| Formula | Space group | System | Method | Result | lab value |
|---|---|---|---|---|---|
| RuSiSe | Pmn21 | - | r2SCAN+rVV10 | shear modulus 107 GPa; Young's modulus 262 GPa | - |
| HfZr2GeO8 | I-42m | temperature: 300 | r2SCAN | lattice thermal conductivity along c at 300 K by the Boltzmann equation in r2SCAN 4.28 W/(m K) | - |
| CaPbSnTe₃ | No. 44 | - | r2SCAN+rVV10 | shear modulus 26 GPa; Young's modulus 66 GPa | - |
| Hg₂PoSe | No. 10 | - | r2SCAN+rVV10 | formation energy -0.12 eV/atom | - |
| PON | I212121 | temperature: 300 | Boltzmann equation in r2SCAN | mean lattice thermal conductivity at 300 K by the Boltzmann equation in r2SCAN 56.28 W/(m K); lattice thermal conductivity in r2SCAN at 300 K in the worst direction 51.7 W/(m K); ratio of the best direction's lattice thermal conductivity to the worst's at 300 K by the Boltzmann equation in r2SCAN 1.22; mean width of the phonons, as a share of their frequency, at 300 K by the Boltzmann equation in r2SCAN 0.60 %; share of the lattice thermal conductivity that is tunnelling between modes at 300 K by the Boltzmann equation in r2SCAN 0.00 % | - |
| Ti5C4H | I4/m | - | r2SCAN | phonon-limited resistivity at 300 K 28.3 μΩ cm | - |
| CdI2-type S₂Si | - | - | r2SCAN+D4 | density 2.78 g/cm³; energy above competing phases 103 meV/atom | S2Si (Ibam): density = 2020 kg/m³ (298 K) |
| Y2MgHfO6 | P21/c | - | r2SCAN | electronic permittivity 4.02; lowest optical vibration at Γ 81 cm⁻¹; highest vibration at Γ, with the longitudinal shift 696 cm⁻¹; mean frequency of the polar vibrations 185 cm⁻¹ | - |
| Ga₂N₂OZn | No. 156 | - | G0W0@r2SCAN | calculated excess of the least direct gap over the band gap by G0W0, before the exciton 0.00 eV | - |
| Al₅Nb | No. 190 | - | r2SCAN | shear modulus 47 GPa; Young's modulus 124 GPa | - |
| Nb₂CH | No. 164 | - | PBEsol | bulk modulus 244 GPa | - |
| AlO₁₂Re₃ | No. 15 | - | r2SCANh | volume 18.1 Å³/atom | - |
| LiBe3Al4B4 | P-43m | spin-orbit: if heavy | isotropic Eliashberg theory in r2SCAN | superconducting temperature by isotropic Eliashberg theory in r2SCAN, with any correction for spin-orbit coupling 0.0 K | - |
| Cd₃K₂Te₄ | No. 62 | temperature: 300 | r2SCAN+rVV10 | lattice thermal conductivity in its best direction at 300 K by the Boltzmann equation in r2SCAN 0.64 W/(m K); mean lattice thermal conductivity with one isotope of each element at 300 K by the Boltzmann equation in r2SCAN 0.53 W/(m K); share of the heat-carrying phonons' scattering that is by four-phonon collisions at 300 K by the Boltzmann equation in r2SCAN 11.3 %; free path beyond which half of the heat is carried at 300 K by the Boltzmann equation in r2SCAN 17.8 nm; lattice thermal conductivity along a at 300 K by the Boltzmann equation in r2SCAN 0.40 W/(m K); lattice thermal conductivity along b at 300 K by the Boltzmann equation in r2SCAN 0.53 W/(m K) | - |
| O₆RuWY | No. 33 | - | r2SCAN | formation energy -2.43 eV/atom | - |
| TlAgBi2SnSe2S3 | R3m | - | r2SCAN with spin-orbit coupling | band gap by r2SCAN with spin-orbit coupling 0.10 eV | - |
| BaCd₂Sb₂ | No. 62 | - | r2SCAN, from the elastic constants | longitudinal sound speed of a polycrystal 3.13 km/s; shear sound speed of a polycrystal 1.68 km/s; Debye temperature from the elastic constants 175 K | - |
| MgCdAs4 | F222 | - | HSE06 | calculated band gap 1.54 eV | - |
| C₂MoTc₂ | No. 194 | (101̄0)-oriented surface | r2SCAN | work function 4.78 eV | - |
| K₂O₆PbU | No. 225 | temperature: 300 | r2SCAN | lattice thermal conductivity in its best direction at 300 K by the Boltzmann equation in r2SCAN 4.12 W/(m K); mean lattice thermal conductivity with one isotope of each element at 300 K by the Boltzmann equation in r2SCAN 4.12 W/(m K); share of the heat-carrying phonons' scattering that is by four-phonon collisions at 300 K by the Boltzmann equation in r2SCAN 22.8 %; free path beyond which half of the heat is carried at 300 K by the Boltzmann equation in r2SCAN 4.8 nm; lattice thermal conductivity along a at 300 K by the Boltzmann equation in r2SCAN 4.12 W/(m K); lattice thermal conductivity along b at 300 K by the Boltzmann equation in r2SCAN 4.12 W/(m K) | - |
| O₆SbTeTl | No. 74 | - | r2SCAN+rVV10 | shear modulus 86 GPa; Young's modulus 213 GPa | - |
| AsGaS₃ | No. 36 | - | rev-vdW-DF2 | density 3.68 g/cm³; energy above competing phases 40 meV/atom | - |
| Mg₃Sb₂ | No. 10 | - | r2SCAN | formation energy -0.50 eV/atom | Mg3Sb2 (P-3m1): formation enthalpy = -68.1 kcal/mol |
| Cd₁₁Ge₂Te₁₁ | No. 25 | - | an independent-particle absorption spectrum (r2SCAN+rVV10, shifted to HSE06's gap) | calculated height of the onset of absorption above the band gap 0.15 eV; birefringence at 589 nm 0.273; refractive index at 589 nm 3.22 | - |